DFT results

Sc10Sn3Te3 (P-62m) by r2SCAN -> formation energy -0.86 eV atom⁻¹
DyPd2Sn (Fm-3m) by r2SCAN -> formation energy -0.91 eV atom⁻¹
Y$_6$SbS$_4$ (Cmcm) by r2SCAN+rVV10 -> formation energy -1.95 eV atom⁻¹
WAl$_{31}$Bi$_{16}$P$_{16}$ (C2) by r2SCANh -> formation energy -0.28 eV atom⁻¹
CuCdAlS$_3$ (C222$_1$) by r2SCAN+rVV10 -> formation energy -0.89 eV atom⁻¹
Sc$_3$GaC$_3$ (Pmma) by r2SCAN+rVV10 -> formation energy -0.58 eV atom⁻¹
Y$_4$RuCd (F-43m) by r2SCAN -> formation energy -0.33 eV atom⁻¹
Na$_6$HgBi$_5$ (Cmmm) by r2SCAN+rVV10 -> formation energy -0.36 eV atom⁻¹
CaRhGa$_6$ (P4/mmm) by r2SCAN -> formation energy -0.47 eV atom⁻¹
Li$_2$BaSnS$_4$ (I-42m) by r2SCAN -> formation energy -1.46 eV atom⁻¹
Ti63Bi (Fmm2) by PBEsol -> formation energy 0.01 eV atom⁻¹
TaReAs (Pnma) by r2SCAN -> formation energy -0.10 eV atom⁻¹
Na$_6$In$_5$SnSb$_6$ (P31m) by r2SCAN -> formation energy -0.33 eV atom⁻¹
MnSc$_8$Al$_7$F$_{48}$ (P-1) by r2SCAN -> formation energy -4.00 eV atom⁻¹
Sc$_4$Co$_3$Cu (P4/mmm) by r2SCAN+rVV10 -> formation energy -0.29 eV atom⁻¹
α-gadolinium metal by r2SCAN+rVV10 -> formation energy 0.00 eV atom⁻¹